DFT results

Formula & Symmetry & Case & Functional & Remark & Result \\
\hline
Rh$_{7}$Si (rhodium silicide) & #225 & - & LDA & - & density of electronic states g(E) within roughly 0.2 eV on either side of the Fermi level 0.940 states/eV per atom \\
RbCuCoTe$_{2}$ (rubidium copper cobalt telluride) & #119 & - & PBEsol+SOC & - & density of electronic states g(E) within roughly 0.2 eV on either side of the Fermi level 0.990 states/eV per atom; largest on-site spin moment 1.835 μB; magnitude of the largest atomic orbital magnetic moment 0.302 μB \\
Ru-Co compound RuCo$_{4}$ & #87 & - & PBEsol & - & density of electronic states g(E) within roughly 0.2 eV on either side of the Fermi level 1.439 states/eV per atom; DOS spin polarization near E$_{F}$ -13.76 %; largest on-site spin moment 0.908 μB; magnetocrystalline anisotropy K per atom (K > 0 for an easy axis) 0.022 meV per atom; magnetocrystalline anisotropy energy per unit volume (positive values favor an easy axis) 0.333 MJ/m³; atomic orbital magnetic moment (most magnetic element) 0.039 μB \\
TaCo & Pm-3m & - & r²SCAN & not the ground state & density of electronic states g(E) within roughly 0.2 eV on either side of the Fermi level 0.307 states/eV per atom; mean carrier speed at the Fermi energy 4.678 10⁵ m/s; DOS spin polarization near E$_{F}$ 37.88 %; largest on-site spin moment 1.681 μB; atomic orbital magnetic moment (most magnetic element) 0.099 μB \\
Au$_{5}$AgSb (gold silver antimonide) & #123 & -3% biaxial strain in the (100) plane & SCAN+rVV10 & - & density of electronic states g(E) within roughly 0.2 eV on either side of the Fermi level 0.377 states/eV per atom; ΔE vs. the undeformed cell 9.398 meV per atom; average of the two in-plane principal stresses (tension taken as positive) -2.679 GPa \\
GaCo$_{2}$Ir$_{2}$Mn$_{2}$Si & #115 & -0.75% biaxial strain in the (001) plane & HISS & - & density of electronic states g(E) within roughly 0.2 eV on either side of the Fermi level 0.324 states/eV per atom; DOS spin polarization near E$_{F}$ -17.22 %; largest on-site spin moment 4.036 μB; ΔE vs. the undeformed cell 1.026 meV per atom; average of the two in-plane principal stresses (tension taken as positive) -1.744 GPa \\
Fe-Ni-Ga compound FeNi$_{2}$Ga & #123 & at 5 GPa & mTASK & - & density of electronic states g(E) within roughly 0.2 eV on either side of the Fermi level 0.350 states/eV per atom; mean carrier speed at the Fermi energy 5.127 10⁵ m/s; DOS spin polarization near E$_{F}$ -5.80 %; largest on-site spin moment 3.017 μB \\
Nb-Pb compound Nb$_{5}$Pb & #65 & +1% biaxial strain in the (010) plane, other dimensions held & r2SCAN+SOC & - & density of electronic states g(E) within roughly 0.2 eV on either side of the Fermi level 0.795 states/eV per atom \\
W-Nb compound WNb$_{6}$ & #12 & - & WC & - & density of electronic states g(E) within roughly 0.2 eV on either side of the Fermi level 1.330 states/eV per atom \\
Ag-Au compound Ag$_{5}$Au$_{3}$ & #10 & - & N12 & - & density of electronic states g(E) within roughly 0.2 eV on either side of the Fermi level 0.256 states/eV per atom \\
BaPbRhGe$_{2}$ (barium lead rhodium germanide) & #107 & - & r2SCAN+rVV10 & - & density of electronic states g(E) within roughly 0.2 eV on either side of the Fermi level 0.351 states/eV per atom \\
Mg-Ag-Cd compound MgAg$_{2}$Cd & #123 & - & PBEsol & - & density of electronic states g(E) within roughly 0.2 eV on either side of the Fermi level 0.269 states/eV per atom \\
Hf$_{2}$Nb$_{2}$WC$_{5}$ (hafnium niobium tungsten carbide) & #160 & +1.6% biaxial strain in the (0001) plane, other dimensions held & r2SCAN+SOC & - & density of electronic states g(E) within roughly 0.2 eV on either side of the Fermi level 0.265 states/eV per atom \\
Ni2In-type FeMnGe & #194 & - & r2SCAN+SOC & - & density of electronic states g(E) within roughly 0.2 eV on either side of the Fermi level 0.908 states/eV per atom; largest on-site spin moment 3.564 μB; magnitude of the largest atomic orbital magnetic moment 0.067 μB \\
Al$_{2}$B$_{3}$As$_{3}$Sb$_{2}$ & #44 & - & PBEsol & - & density of electronic states g(E) within roughly 0.2 eV on either side of the Fermi level 0.219 states/eV per atom \\
W-Cr-Mn compound W$_{2}$CrMn & #225 & on the lattice of Nb2CrMn & SCAN+rVV10 & - & density of electronic states g(E) within roughly 0.2 eV on either side of the Fermi level 0.804 states/eV per atom; mean carrier speed at the Fermi energy 3.557 10⁵ m/s; DOS spin polarization near E$_{F}$ 50.93 %; largest on-site spin moment 2.353 μB \\
Co2AuCu2In & P3m1 & - & r²SCAN & - & density of electronic states g(E) within roughly 0.2 eV on either side of the Fermi level 0.784 states/eV per atom; DOS spin polarization near E$_{F}$ -60.72 %; largest on-site spin moment 1.567 μB \\
Sc$_{3}$S$_{4}$ (scandium sulfide) & #12 & - & AM05 & - & density of electronic states g(E) within roughly 0.2 eV on either side of the Fermi level 0.302 states/eV per atom \\
rock-salt cadmium monoxide & - & +1% biaxial strain in the (001) plane & LDA & - & density of electronic states g(E) within roughly 0.2 eV on either side of the Fermi level 0.207 states/eV per atom; mean carrier speed at the Fermi energy 2.329 10⁵ m/s; ΔE vs. the undeformed cell 1.780 meV per atom; average of the two in-plane principal stresses (tension taken as positive) 2.181 GPa \\
SnPt$_{4}$Sr$_{2}$GeSi$_{2}$ & #115 & at 8 GPa & optB88-vdW & - & density of electronic states g(E) within roughly 0.2 eV on either side of the Fermi level 0.403 states/eV per atom \\
TiTaIrNi5 & Pmm2 & -0.5% biaxial strain in the (010) plane & PBEsol & doubtful: the average over energy may be far from the value at the Fermi level itself, and can even change the other way & density of electronic states g(E) within roughly 0.2 eV on either side of the Fermi level 0.363 states/eV per atom \\
Hf$_{3}$Se$_{4}$Te$_{2}$ & #12 & - & LDA & - & density of electronic states g(E) within roughly 0.2 eV on either side of the Fermi level 0.129 states/eV per atom \\
Co-Cu-Sn compound Co$_{2}$CuSn & #225 & - & PBEsol+SOC & - & density of electronic states g(E) within roughly 0.2 eV on either side of the Fermi level 0.869 states/eV per atom; mean carrier speed at the Fermi energy 2.442 10⁵ m/s \\
MoCo$_{3}$Si$_{4}$ (molybdenum cobalt silicide) & #146 & +3% biaxial strain in the (10-10) plane & WC & doubtful: the average over energy may be far from the value at the Fermi level itself, and can even change the other way & density of electronic states g(E) within roughly 0.2 eV on either side of the Fermi level 0.758 states/eV per atom \\
CaAuAs (calcium gold arsenide) & #187 & +2.4% uniaxial strain along [1-100] & PBEsol+D3(BJ) & - & density of electronic states g(E) within roughly 0.2 eV on either side of the Fermi level 0.313 states/eV per atom; mean carrier speed at the Fermi energy 4.667 10⁵ m/s; ΔE vs. the undeformed cell 4.166 meV per atom; σ (uniaxial, tension positive) 2.544 GPa \\
purple plague (gold dialuminide) & - & +4.5% shear strain between [001] and [110] & LDA & - & density of electronic states g(E) within roughly 0.2 eV on either side of the Fermi level 0.306 states/eV per atom; mean carrier speed at the Fermi energy 10.47 10⁵ m/s \\
Co5PdNi2 & R3m & - & r²SCAN & - & density of electronic states g(E) within roughly 0.2 eV on either side of the Fermi level 0.894 states/eV per atom; DOS spin polarization near E$_{F}$ -68.61 %; largest on-site spin moment 2.003 μB \\
CV$_{2}$ & #164 & - & SCAN & doubtful: the average over energy may be far from the value at the Fermi level itself, and can even change the other way & density of electronic states g(E) within roughly 0.2 eV on either side of the Fermi level 0.420 states/eV per atom \\
Ir$_{3}$Si (iridium silicide) & #140 & -2% biaxial strain in the (110) plane & OFR2 & doubtful: the average over energy may be far from the value at the Fermi level itself, and can even change the other way & density of electronic states g(E) within roughly 0.2 eV on either side of the Fermi level 0.594 states/eV per atom \\
BaAg$_{2}$As$_{2}$ (barium silver arsenide) & #139 & +0.8% uniaxial strain along [001] & PBEsol & - & density of electronic states g(E) within roughly 0.2 eV on either side of the Fermi level 0.403 states/eV per atom; ΔE vs. the undeformed cell 0.175 meV per atom; σ (uniaxial, tension positive) 0.361 GPa \\
V-Al compound V$_{2}$Al & #63 & - & HSE06 & - & density of electronic states g(E) within roughly 0.2 eV on either side of the Fermi level 0.550 states/eV per atom; energy per atom referenced to the I4/mmm structure 33.58 meV per atom \\
SrCaMg2Ag4 & Pmm2 & -1.2% biaxial strain in the (010) plane & HSE06 & - & density of electronic states g(E) within roughly 0.2 eV on either side of the Fermi level 0.384 states/eV per atom \\